Calculated properties

N12 run on LaAuInGa2 (Imm2), (100) surface, 8.7 Å film finished: work function φ = 3.68 eV
r²SCAN run on strontium manganese fluoride SrMnF5 (C2/c, monoclinic), O_F center (site 1 of 3), on 1 of 20 sublattice sites (remark: not the ground state) finished: total spin magnetic moment of the cell = 15 μ_B, maximum atom-resolved spin moment = 3.403 μ_B
HSEsol run on CsNa2H3 (Immm), (010) surface, 9.5 Å film finished: computed smallest direct gap = 3.877 eV
r²SCAN run on Ti-Ni-Ag compound TiNiAg (I4mm, tetragonal), (110) slab, 6.7 Å thick layer finished: density of states within about 0.2 eV of the Fermi energy = 0.723 states/eV per atom